Calculated properties

PdTaNbSe$_6$ in Cm, +0.75% equibiaxial strain in (001) / r²SCAN+rVV10 / longest Ta bond length in the first coordination shell 2.729 angstrom / out-of-plane strain ε$_⊥$ for the (001) orientation -0.236 %
PdTaNbS$_6$ in Cm, +0.75% axial strain in the [010] direction / PBE+D3(BJ) / longest Ta bond length in the first coordination shell 2.586 angstrom / avg. transverse strain ε$_T$ -0.145 %
TaWCN in Pmm2 / PBE / longest Ta bond length in the first coordination shell 2.248 angstrom
Ta$_2$O$_5$ (tantalum pentoxide) in Pmmn, -0.5% equibiaxial strain in (010) / PBE / longest Ta bond length in the first coordination shell 2.232 angstrom / out-of-plane strain ε$_⊥$ for the (010) orientation 0.426 %
ordered Ta$_{0.75}$Nb$_{0.25}$S$_2$ in Pmm2, -1% equibiaxial strain in (010) / PBE+D3(BJ) / longest Ta bond length in the first coordination shell 2.464 angstrom / out-of-plane strain ε$_⊥$ for the (010) orientation 0.341 %
TiTa$_2$NbC$_4$ in P2/m, +0.75% equibiaxial strain in (001) / r2SCAN / longest Ta bond length in the first coordination shell 2.237 angstrom / out-of-plane strain ε$_⊥$ for the (001) orientation -0.474 %
SbTaS4 in Cm, at 3 GPa / PBE+D3(BJ) / longest Ta bond length in the first coordination shell 2.487 angstrom / (V − V$_0$)/V$_0$ -7.042 %
TaRe in Cmmm, +1% axial strain in the [010] direction / LDA / longest Ta bond length in the first coordination shell 2.765 angstrom / avg. transverse strain ε$_T$ -0.290 %
ordered Ta$_{0.4}$Nb$_{0.6}$As in C2/m, at p = 9 GPa / r2SCAN / longest Ta bond length in the first coordination shell 2.970 angstrom / (V − V$_0$)/V$_0$ -6.426 %
ordered Ta$_{0.25}$Nb$_{0.75}$P in Pm, +1% axial strain in the [001] direction / PBE / longest Ta bond length in the first coordination shell 2.651 angstrom / avg. transverse strain ε$_T$ -0.362 %
TaOS in Cmmm / PBE / longest Ta bond length in the first coordination shell 2.108 angstrom
Ta$_3$Co$_8$Al in C2/m, at p = 4.5 GPa / PBE / longest Ta bond length in the first coordination shell 2.799 angstrom / (V − V$_0$)/V$_0$ -1.848 %
baddeleyite-type TaNO, -1.2% axial strain in the [001] direction / r2SCAN / longest Ta bond length in the first coordination shell 2.157 angstrom / avg. transverse strain ε$_T$ 0.282 %
TaNBr in Cmmm, at 4 GPa / PBE / longest Ta bond length in the first coordination shell 2.077 angstrom / (V − V$_0$)/V$_0$ -2.925 %
ordered Ta$_{0.25}$Nb$_{0.75}$As$_{0.5}$P$_{0.5}$ in Pmm2, -1.2% axial strain in the [001] direction / r2SCAN / longest Ta bond length in the first coordination shell 2.606 angstrom / avg. transverse strain ε$_T$ 0.317 %
Ta2W3Ge5Si5 in Cm, -1.2% uniaxial strain along [010] / PBEsol / longest Ta bond length in the first coordination shell 2.744 angstrom / avg. transverse strain ε$_T$ 0.154 %
ZrTaNb$_2$N$_4$ in Pmm2, -1% equibiaxial strain in (001) / r2SCAN / longest Ta bond length in the first coordination shell 2.222 angstrom / out-of-plane strain ε$_⊥$ for the (001) orientation 0.624 %
TaNbN2 in Ama2, -0.8% biaxial strain in the (100) plane / PBE / longest Ta bond length in the first coordination shell 2.234 angstrom / out-of-plane strain ε$_⊥$ for the (100) orientation 0.286 %
Ta3Mo5 in Pmmm, -3% biaxial strain in the (010) plane / r2SCAN / longest Ta bond length in the first coordination shell 3.250 angstrom / out-of-plane strain ε$_⊥$ for the (010) orientation 3.150 %
TaW in Cmme, +1% equibiaxial strain in (100) / r2SCAN / longest Ta bond length in the first coordination shell 3.352 angstrom / out-of-plane strain ε$_⊥$ for the (100) orientation -1.000 %
AlTaO4 in C2/m, -3% biaxial strain in the (001) plane / PBEsol / longest Ta bond length in the first coordination shell 2.311 angstrom / out-of-plane strain ε$_⊥$ for the (001) orientation 1.927 %
TaW$_3$Si$_3$Ge in Pmm2, -1.6% equibiaxial strain in (100) / PBEsol / longest Ta bond length in the first coordination shell 2.933 angstrom / out-of-plane strain ε$_⊥$ for the (100) orientation 1.755 %
Ta3S4 in C2/m, +2% uniaxial strain along [100] / PBE / longest Ta bond length in the first coordination shell 2.838 angstrom / avg. transverse strain ε$_T$ -0.555 %
ordered Ta$_{0.5}$Nb$_{0.5}$P in Imm2, +1.2% equibiaxial strain in (010) / PBE / longest Ta bond length in the first coordination shell 2.553 angstrom / out-of-plane strain ε$_⊥$ for the (010) orientation -0.972 %
ordered Ta$_{0.5}$Nb$_{0.5}$RuCo in Imm2, -1.5% axial strain in the [010] direction / r2SCAN / longest Ta bond length in the first coordination shell 3.009 angstrom / avg. transverse strain ε$_T$ 0.531 %
TaNb$_5$N$_6$ in Pmm2, +2% axial strain in the [100] direction / PBE / longest Ta bond length in the first coordination shell 2.242 angstrom / avg. transverse strain ε$_T$ -0.479 %
ordered Ta$_{0.5}$Nb$_{0.5}$As$_{0.5}$P$_{0.5}$ in Pc, +1.6% equibiaxial strain in (010) / PBE / longest Ta bond length in the first coordination shell 2.655 angstrom / out-of-plane strain ε$_⊥$ for the (010) orientation -0.646 %
weberite-type Y$_3$TaO$_7$ in C222$_1$, +3% equibiaxial strain in (001) / PBEsol / longest Ta bond length in the first coordination shell 2.066 angstrom / out-of-plane strain ε$_⊥$ for the (001) orientation -1.958 %
Ta$_2$WC$_3$ in C2/m, -2.4% axial strain in the [010] direction / PBEsol / longest Ta bond length in the first coordination shell 2.230 angstrom / avg. transverse strain ε$_T$ 0.716 %
TiTaSi$_4$ in P2$_1$/m, -0.5% equibiaxial strain in (001) / LDA / longest Ta bond length in the first coordination shell 2.811 angstrom / out-of-plane strain ε$_⊥$ for the (001) orientation 0.381 %
1T'-TaTe2 in C2/m, -3% uniaxial strain along [100] / PBE+D3(BJ) / longest Ta bond length in the first coordination shell 2.890 angstrom / avg. transverse strain ε$_T$ 0.715 %
HfTa$_2$Nb$_4$N$_7$ in Cm, +1% equibiaxial strain in (001) / PBE / longest Ta bond length in the first coordination shell 2.245 angstrom / out-of-plane strain ε$_⊥$ for the (001) orientation -0.886 %